First-principles data

V3MoC4 (I4/mmm) by revTPSS (remark: doubtful: it includes the strain energy of another functional's geometry) → ΔE relative to the P4/mmm configuration -6.903 meV atom⁻¹
ordered In0.5Ga0.5As (Imma) by PET-OMat-S (machine-learned potential) → ΔE relative to the P4/mmm configuration -15.61 meV atom⁻¹
Ir3CuAl4 (I4/mmm), I4/mmm-type order, 50% pairs of dissimilar atoms by r2SCAN+SOC (remark: doubtful: it includes the strain energy of another functional's geometry) → ΔE relative to the P4/mmm configuration -1.500 meV atom⁻¹
PdHgIn4 (Imma) by BEEF-vdW (remark: doubtful: it includes the strain energy of another functional's geometry) → ΔE relative to the P4/mmm configuration 2.336 meV atom⁻¹
ordered PbSe0.5Te0.5 (Imma) by MACE-MPA-0 (machine-learned potential) → ΔE relative to the P4/mmm configuration -14.92 meV atom⁻¹
Ti3RuZn2 (I4/mmm), I4/mmm-type order, 67% pairs of dissimilar atoms by r2SCAN meta-GGA → ΔE relative to the P4/mmm configuration 44.85 meV atom⁻¹
Ti2RuNi2Si5 (I4mm), I4mm-type order, 69% pairs of dissimilar atoms by HSE06 hybrid DFT (remark: doubtful: it includes the strain energy of another functional's geometry) → ΔE relative to the P4/mmm configuration 9.284 meV atom⁻¹
Ca2LaIn9 (I4/mmm), I4/mmm-type order, 67% pairs of dissimilar atoms by r2SCAN+SOC (remark: doubtful: it includes the strain energy of another functional's geometry) → ΔE relative to the P4/mmm configuration 4.206 meV atom⁻¹
HfTaMn2 (Cmmm) by r2SCAN meta-GGA (remark: doubtful: it includes the strain energy of another functional's geometry) → ΔE relative to the P4/mmm configuration 5.491 meV atom⁻¹
AuAgSn4 (R-3m) by r2SCAN meta-GGA (remark: doubtful: the cells may differ in a second way, such as a distortion that only some of them made, so their differences needn't come from the stated change) → ΔE relative to the P4/mmm configuration -4.242 meV atom⁻¹
TiAu4Zn3 (Cmmm) by r2SCAN meta-GGA (remark: doubtful: it includes the strain energy of another functional's geometry) → ΔE relative to the P4/mmm configuration 8.241 meV atom⁻¹
Pd6PbSb (Cm) by TM (remark: doubtful: it includes the strain energy of another functional's geometry) → ΔE relative to the P4/mmm configuration -0.509 meV atom⁻¹
NbRu4Al3 (Cmmm) by r2SCAN-L (remark: doubtful: it includes the strain energy of another functional's geometry) → ΔE relative to the P4/mmm configuration 9.972 meV atom⁻¹
Fe3AlSiGe (P4/nmm) by MS2 (remark: doubtful: it includes the strain energy of another functional's geometry) → ΔE relative to the P4/mmm configuration -1.350 meV atom⁻¹
Rh4AuMg3 (I41/amd) by BEEF-vdW (remark: doubtful: it includes the strain energy of another functional's geometry) → ΔE relative to the P4/mmm configuration -9.114 meV atom⁻¹
Sc3HfAg4 (I4/mmm), I4/mmm order with 42% unlike pairs by HSE06 hybrid DFT (remark: doubtful: it includes the strain energy of another functional's geometry) → ΔE relative to the P4/mmm configuration -1.642 meV atom⁻¹
Sc4Ru3Pd (I4/mmm) by DFT (PBEsol) (remark: doubtful) → ΔE relative to the P4/mmm configuration 1.021 meV atom⁻¹
Y3ZnGa2 (I4/mmm), I4/mmm order with 56% unlike pairs by MS-B86bl (remark: doubtful: it includes the strain energy of another functional's geometry) → ΔE relative to the P4/mmm configuration -4.337 meV atom⁻¹
CrPd9Au2 (I4/mmm), I4/mmm-type order, 67% pairs of dissimilar atoms by mBEEF (remark: doubtful: it includes the strain energy of another functional's geometry) → ΔE relative to the P4/mmm configuration 8.191 meV atom⁻¹
LaAg2AlPb (I4_1/amd) by DFT (PBEsol) (remark: doubtful) → ΔE relative to the P4/mmm configuration -23.59 meV atom⁻¹
Mn2CoPd9 (I4/mmm), I4/mmm order with 67% unlike pairs by r2SCAN meta-GGA (remark: doubtful: it includes the strain energy of another functional's geometry) → ΔE relative to the P4/mmm configuration -3.662 meV atom⁻¹
HfTa3Nb4 (Cmmm) by PET-OMat-S (machine-learned potential) → ΔE relative to the P4/mmm configuration -2.125 meV atom⁻¹
MoTlOF2 (Imma), Imma order by PET-OMat-S (machine-learned potential) (remark: doubtful: it relaxed to a cell whose proportions differ from the given one's by over 8%) → ΔE relative to the P4/mmm configuration -37.56 meV atom⁻¹
Hf3Fe2Ni (I4/mmm), I4/mmm-type order, 67% pairs of dissimilar atoms by DFT-LDA (remark: doubtful: it includes the strain energy of another functional's geometry) → ΔE relative to the P4/mmm configuration 2.551 meV atom⁻¹